Q: What does rev-vdW-DF2 give for the band of the symmetric C-H stretch of CH2 bonded to two C (one mode per cell) at the reacting site before the step O-H* + O-Ru(EtCp)* → (O)2Ru* + EtCpH (earlier: Ru(EtCp)(dmpd) binds at O-H and loses dmpd as Hdmpd; dmpd = 2,4-dimethylpentadienyl) on amorphous SiO2 with 4.1 OH per nm² (1.5 nm² cell) (remark: one small patch, and a learned potential made the glass)?
A: The mean length of the stretching bonds is 1.108 Å.

Q: What does r2SCAN+rVV10 give for the band of the antisymmetric B-H stretch of BH2 bonded to Ge (one mode per cell) at the reacting site after the step BH3(g) → BH2* + H* (at two bonded surface atoms (bare Ge and bare Ge)) on otherwise H-passivated (110) surface of Si (1.3 nm² cell) (remark: the product may have lower forms)?
A: The mean length of the stretching bonds is 1.190 Å and the Cartesian force constant between the bond's two atoms (along the bond) is 22.7 eV/Å².

Task: estimate the r2SCAN+rVV10 result for the band of the N-H stretch of hydrogen-bonded NH bonded to two Si (one mode per cell) at the reacting site after the step N-H* + HfI4 → N-HfI3* + HI on β-Si3N4(0001) with 6.0 NH2 and 6.0 NH per nm² (1.5 nm² cell) (remark: the product may have lower forms).
Answer: mean length of the stretching bonds 1.034 Å, Cartesian force constant between the bond's two atoms (along the bond) 32.2 eV/Å² and hydrogen-bond length from H to N 1.85 Å

Task: estimate the rev-vdW-DF2 result for the band of the C-H stretch of CH bonded to two C and N (2 modes per cell) at the reacting site after the step SiH3(NiPr2) → SiH3* + NiPr2* on bare Ru(0001) surface (1.0 nm² cell) (remark: the product may have lower forms).
Answer: mean length of the stretching bonds 1.127 Å

Task: estimate the rev-vdW-DF2 result for the band of the antisymmetric Hf-O stretch of O bonded to four Hf (one mode per cell) at the reacting site after the step HfCl3* → HfCl2* + Cl* (earlier: HfCl4 dissociates at its bond to Cl) on clean monoclinic HfO2(-111) surface (1.3 nm² cell) (remark: the product may have lower forms).
Answer: mean length of the stretching bonds 2.115 Å